According to LAK on r²SCAN geometries, an O atom (bonded to 4 Ga; 3.28 Å from the defect) at an O vacancy (charge +2; the missing O was bonded to 4 Ga; nearest metals Ga at 2.1 Å, Ga at 2.2 Å, Ga at 2.3 Å, Ga at 2.4 Å and Ga at 3.3 Å) in glassy Ga2O3 (remark: such values missed their lab check; a learned potential made the glass) has a ¹⁷O quadrupole coupling C_Q (eQV_zz/h) of -1.31 MHz. At the HSE06 on r²SCAN geometries level, an O atom (bonded to 2 Ga and 2 Zn; to 2 Ga and 1 Zn without the defect; 2.90 Å from the defect) at an O vacancy (charge +2; the missing O was bonded to 1 In, 1 Ga and 1 Zn; nearest metals In at 1.8 Å, Zn at 2.1 Å, Ga at 2.5 Å, Zn at 2.8 Å and Zn at 3.1 Å) in amorphous InGaZnO4 of low density (5.24 g/cm³) (remark: such values missed their lab check; a learned potential made the glass; includes a lasting rearrangement of the glass) shows a ¹⁷O quadrupole coupling C_Q (eQV_zz/h) of -2.98 MHz. At the LAK on r²SCAN geometries level, an O atom (bonded to 2 In and 1 Zn; 3.08 Å from the defect) at interstitial H (charge -1; as H on metal; nearest metals In at 1.8 Å, In at 2.0 Å, Ga at 2.8 Å, Zn at 3.3 Å and Zn at 3.4 Å) in non-crystalline In–Ga–Zn oxide with [In]:[Ga]:[Zn] = 4:2:3 (remark: such values missed their lab check; a learned potential made the glass; usually not the lowest form at this charge; includes a lasting rearrangement of the glass) shows a ¹⁷O quadrupole coupling C_Q (eQV_zz/h) of 4.24 MHz. At the LAK on r²SCAN geometries level, an O atom (bonded to 2 Ga and 1 Zn; 1.95 Å from the defect) at interstitial H (charge +1; as a hydroxyl; nearest metals Zn at 2.4 Å, In at 2.4 Å, Zn at 2.6 Å, Ga at 2.7 Å and Zn at 2.9 Å) in non-crystalline In–Ga–Zn oxide with [In]:[Ga]:[Zn] = 2:2:1 (remark: such values missed their lab check; a learned potential made the glass) shows a ¹⁷O quadrupole coupling C_Q (eQV_zz/h) of 4.67 MHz. At the LAK on r²SCAN geometries level, an O atom (bonded to 4 Zn; 2.82 Å from the defect) at an O vacancy holding one H (charge -1; as H on metal; the missing O was bonded to 4 Zn; nearest metals Zn at 1.1 Å, Zn at 1.6 Å, Zn at 2.2 Å, Zn at 3.2 Å and Zn at 3.3 Å) in non-crystalline In–Ga–Zn oxide with [In]:[Ga]:[Zn] = 1:1:4 (remark: such values missed their lab check; a learned potential made the glass; metals trap two of the electrons, and in HSE06 such forms are almost never as stable as charge +1; includes a lasting rearrangement of the glass; the sign means little, as η is near 1) shows a ¹⁷O quadrupole coupling C_Q (eQV_zz/h) of 0.81 MHz. At the r²SCAN with semicore states level, an O atom (bonded to 3 In and 1 Zn at 1.97 to 2.18 Å) in amorphous In-Zn-O with In:Zn = 2:1 (melt-quench model no. 1, without defects) (remark: such values missed their lab check; a learned potential made the glass) shows a ¹⁷O quadrupole coupling C_Q (eQV_zz/h) of -1.40 MHz. At the LAK on r²SCAN geometries level, an O atom (bonded to 4 In at 2.11 to 2.28 Å) in non-crystalline In–Ga–Zn oxide with [In]:[Ga]:[Zn] = 2:1:1 (melt-quench model no. 4, without defects) (remark: such values missed their lab check; a learned potential made the glass; the sign means little, as η is near 1) shows a ¹⁷O quadrupole coupling C_Q (eQV_zz/h) of -2.26 MHz. At the r2SCAN level, an O atom (bonded to 3 In and 1 Zn; 2.55 Å from the defect) at interstitial H (charge -1; as H on metal; nearest metals In at 2.0 Å, In at 2.0 Å, In at 2.5 Å, In at 3.0 Å and Zn at 3.1 Å) in non-crystalline In–Ga–Zn oxide with [In]:[Ga]:[Zn] = 10:1:1 (remark: such values missed their lab check; a learned potential made the glass; usually not the lowest form at this charge) shows a ¹⁷O quadrupole coupling C_Q (eQV_zz/h) of -2.09 MHz and an EFG asymmetry parameter η of 0.74. At the HSE06 on r²SCAN geometries level, an O atom (bonded to 4 In; 3.68 Å from the defect) at interstitial H (charge -1; as a hydroxyl; nearest metals In at 2.7 Å, In at 2.7 Å, In at 2.9 Å, In at 3.0 Å and Ga at 3.0 Å) in non-crystalline In–Ga–Zn oxide with [In]:[Ga]:[Zn] = 3:1:1 (remark: such values missed their lab check; a learned potential made the glass; metals trap two of the electrons, and in HSE06 such forms are almost never as stable as charge +1) shows a ¹⁷O quadrupole coupling C_Q (eQV_zz/h) of 2.52 MHz. At the r2SCAN level, an O atom (bonded to 3 Zn at 1.87 to 1.93 Å) in amorphous Ga-Zn-O with Ga:Zn = 1:5 (melt-quench model no. 2, without defects) (remark: such values missed their lab check; a learned potential made the glass) shows a ¹⁷O quadrupole coupling C_Q (eQV_zz/h) of 3.07 MHz and an EFG asymmetry parameter η of 0.17. According to r2SCAN, an O atom (bonded to 3 In and 1 Zn; 3.98 Å from the defect) at an O vacancy holding two H (charge +2; as one H on metal and a hydroxyl; the missing O was bonded to 3 In and 1 Zn; nearest metals Zn at 1.9 Å, In at 2.2 Å, In at 2.2 Å, In at 2.7 Å and Zn at 3.3 Å) in amorphous In-Zn oxide (In:Zn = 1:1) (remark: such values missed their lab check; a learned potential made the glass; the structure isn't a minimum in HSE06) has a ¹⁷O quadrupole coupling C_Q (eQV_zz/h) of -2.34 MHz and an EFG asymmetry parameter η of 0.45. At the r2SCAN level, an O atom (bonded to 4 In; 3.48 Å from the defect) at interstitial H (charge -1; as H on metal; nearest metals In at 1.8 Å, In at 2.0 Å, Ga at 3.3 Å, Ga at 3.4 Å and Ga at 3.5 Å) in amorphous In-Ga-O with In:Ga = 3:1 (remark: such values missed their lab check; a learned potential made the glass; usually not the lowest form at this charge; includes a lasting rearrangement of the glass) shows a ¹⁷O quadrupole coupling C_Q (eQV_zz/h) of 2.45 MHz and an EFG asymmetry parameter η of 0.84. According to LAK on r²SCAN geometries, an O atom (bonded to 2 In and 2 Zn; 3.59 Å from the defect) (the higher in coupling of 2 such) at interstitial H (charge +1; as a hydroxyl; nearest metals Zn at 2.6 Å, In at 2.8 Å, Zn at 2.8 Å, In at 2.9 Å and Ga at 3.0 Å) in non-crystalline In–Ga–Zn oxide with [In]:[Ga]:[Zn] = 5:1:3 (remark: such values missed their lab check; a learned potential made the glass; includes a lasting rearrangement of the glass; the sign means little, as η is near 1) has a ¹⁷O quadrupole coupling C_Q (eQV_zz/h) of 2.48 MHz. At the LAK on r²SCAN geometries level, an O atom (bonded to 1 In and 2 Ga; 3.25 Å from the defect) at interstitial H (charge +1; as a hydroxyl; nearest metals Ga at 2.4 Å, In at 2.6 Å, In at 2.7 Å, In at 2.9 Å and In at 3.0 Å) in non-crystalline In–Ga–Zn oxide with [In]:[Ga]:[Zn] = 1:2:1 (remark: such values missed their lab check; a learned potential made the glass) shows a ¹⁷O quadrupole coupling C_Q (eQV_zz/h) of 4.10 MHz. According to r2SCAN, an O atom (bonded to 4 Zn; 3.52 Å from the defect) at interstitial H (charge -1; as a hydroxyl; nearest metals Zn at 2.4 Å, Zn at 2.4 Å, Zn at 2.6 Å, Zn at 2.8 Å and Zn at 2.9 Å) in amorphous In-Zn-O with In:Zn = 1:5 (remark: such values missed their lab check; a learned potential made the glass; it may ionize in a larger cell; metals trap two of the electrons, and in HSE06 such forms are almost never as stable as charge +1; includes a lasting rearrangement of the glass) has a ¹⁷O quadrupole coupling C_Q (eQV_zz/h) of 0.81 MHz and an EFG asymmetry parameter η of 0.75. At the r2SCAN level, an O atom (bonded to 1 In, 1 Ga and 1 Zn; to 1 In, 1 Ga and 2 Zn without the defect; 2.93 Å from the defect) at an O vacancy holding one H (charge +1; as H on metal; the missing O was bonded to 3 Ga; nearest metals Ga at 1.8 Å, Ga at 2.0 Å, Ga at 2.1 Å, Ga at 2.8 Å and Ga at 3.4 Å) in non-crystalline In–Ga–Zn oxide with [In]:[Ga]:[Zn] = 1:4:1 (remark: such values missed their lab check; a learned potential made the glass) shows a ¹⁷O quadrupole coupling C_Q (eQV_zz/h) of 5.44 MHz and an EFG asymmetry parameter η of 0.56. According to LAK on r²SCAN geometries, an O atom (bonded to 3 In and 1 Ga at 1.97 to 2.25 Å) in amorphous In-Ga oxide (In:Ga = 2:1) (defect-free, quenched sample 2) (remark: such values missed their lab check; a learned potential made the glass) has a ¹⁷O quadrupole coupling C_Q (eQV_zz/h) of 2.22 MHz. At the r2SCAN level, an O atom (bonded to 2 Ga and 1 Zn; 2.84 Å from the defect) at an O vacancy holding one H (charge +1; as H on metal; the missing O was bonded to 3 Ga; nearest metals Ga at 1.8 Å, Ga at 2.0 Å, Ga at 2.3 Å, Zn at 3.2 Å and Ga at 3.3 Å) in amorphous Ga-Zn oxide (Ga:Zn = 2:1) (remark: such values missed their lab check; a learned potential made the glass) shows a ¹⁷O quadrupole coupling C_Q (eQV_zz/h) of 4.32 MHz and an EFG asymmetry parameter η of 0.74. At the LAK on r²SCAN geometries level, an O atom (bonded to 2 In and 1 Ga; 3.64 Å from the defect) at interstitial H (charge -1; as a hydroxyl; nearest metals Zn at 2.5 Å, In at 2.6 Å, In at 2.6 Å, Ga at 2.7 Å and Zn at 2.9 Å) in amorphous In-Ga-Zn oxide (In:Ga:Zn = 5:1:6) (remark: such values missed their lab check; a learned potential made the glass; it may ionize in a larger cell; metals trap two of the electrons, and in HSE06 such forms are almost never as stable as charge +1) shows a ¹⁷O quadrupole coupling C_Q (eQV_zz/h) of 4.31 MHz. At the LAK on r²SCAN geometries level, an O atom (bonded to 2 In and 1 Ga; 3.56 Å from the defect) at an O vacancy holding one H (charge +1; as H on metal; the missing O was bonded to 2 In, 1 Ga and 1 Zn; nearest metals Ga at 1.8 Å, In at 2.1 Å, Zn at 2.5 Å, In at 2.5 Å and In at 3.6 Å) in amorphous In-Ga-Zn oxide (In:Ga:Zn = 2:3:1) (remark: such values missed their lab check; a learned potential made the glass) shows a ¹⁷O quadrupole coupling C_Q (eQV_zz/h) of 5.46 MHz. According to LAK on r²SCAN geometries, an O atom (bonded to 2 In and 1 Ga at 1.88 to 2.14 Å) in amorphous In-Ga-O with In:Ga = 1:1 (melt-quench model no. 3, without defects) (remark: such values missed their lab check; a learned potential made the glass) has a ¹⁷O quadrupole coupling C_Q (eQV_zz/h) of 5.26 MHz. At the r2SCAN level, an O atom (bonded to 2 In and 2 Ga; 3.15 Å from the defect) at interstitial H (charge -1; as a hydroxyl; nearest metals Ga at 2.3 Å, Ga at 2.5 Å, In at 2.7 Å, Ga at 2.9 Å and In at 3.1 Å) in amorphous In-Ga oxide (In:Ga = 1:2) (remark: such values missed their lab check; a learned potential made the glass; metals trap two of the electrons, and in HSE06 such forms are almost never as stable as charge +1) shows a ¹⁷O quadrupole coupling C_Q (eQV_zz/h) of 1.63 MHz and an EFG asymmetry parameter η of 0.77. At the r²SCAN with semicore states level, an O atom (bonded to 3 Ga at 1.88 to 1.91 Å) in amorphous In-Ga oxide (In:Ga = 1:5) (defect-free, quenched sample 1) (remark: such values missed their lab check; a learned potential made the glass) shows a ¹⁷O quadrupole coupling C_Q (eQV_zz/h) of 6.07 MHz. According to HSE06 on r²SCAN geometries, an O atom (bonded to 4 Zn; 3.03 Å from the defect) at an O vacancy holding two H (charge +2; as one H on metal and a hydroxyl; the missing O was bonded to 1 Ga and 3 Zn; nearest metals Ga at 1.7 Å, Zn at 2.0 Å, Zn at 2.1 Å, Zn at 2.4 Å and Ga at 3.3 Å) in non-crystalline In–Ga–Zn oxide with [In]:[Ga]:[Zn] = 1:3:6 (remark: such values missed their lab check; a learned potential made the glass; includes a lasting rearrangement of the glass) has a ¹⁷O quadrupole coupling C_Q (eQV_zz/h) of -3.01 MHz.